First-principles data

We ran PBEsol on HSE06 geometries on Be(Si)-Sc(Si) in 4H-silicon carbide (4H polytype, charge 0, spin 1/2, on the quasi-cubic site of Si and the quasi-cubic site of Si, about C1 symmetry, nucleus: Sc with 5 C at 2.12 to 2.91 Å, part of the defect, 3.79 Å from the atom with the most spin) (remark: not checked against measurements; the sign means little, as η is near 1) and found that its quadrupole coupling eQVzz/h of ⁴⁵Sc is -6.43 MHz.

When Sc(Hf)-Y(Hf) in HZO (Pc) (polar orthorhombic phase, Hf and Zr in alternate (001) planes, charge -1, spin 1/2, about C1 symmetry, nucleus: Sc with 7 O at 2.05 to 2.32 Å, part of the defect, 2.05 Å from the atom with the most spin) is calculated with r2SCAN on HSE06 geometries (remark: not checked against measurements; this charge is never the stable one), the quadrupole coupling eQVzz/h of ⁴⁵Sc is 18.3 MHz.

We ran DD-PBE0 on HSE06 geometries on Sc(Al)-V(Al) in 2H-aluminum nitride (charge -1, spin 1, about Cs symmetry, nucleus: Sc with 5 N at 1.96 to 2.73 Å, part of the defect, 4.32 Å from the atom with the most spin) (remark: not checked against measurements) and found that its quadrupole coupling eQVzz/h of ⁴⁵Sc is -29.0 MHz.

We ran DD-PBE0 on HSE06 geometries on La(Zr)-Sc(Zr) in monoclinic zirconia (P21/c) (charge -1, spin 1/2, about C1 symmetry, nucleus: Sc with 7 O at 2.03 to 2.66 Å, part of the defect, 2.04 Å from the atom with the most spin) (remark: not checked against measurements; this charge is never the stable one) and found that its quadrupole coupling eQVzz/h of ⁴⁵Sc is 12.8 MHz.